Simulation summary

SiTi<sub>3</sub> [P4<sub>2</sub>/n], (001) slab, terminated by Ti (out of TiSi), with Si (out of TiSi) and Ti beneath; DFT (r2SCAN); displacement of surface titanium atoms away from the middle of the slab: -0.22 Å
Ni<sub>3</sub>Sc<sub>4</sub>Zn [P4/mmm], (101) slab, terminated by a half-occupied layer of NiZn, with 2 Sc beneath; DFT (r2SCAN); surface formation energy: 1.6 J m-2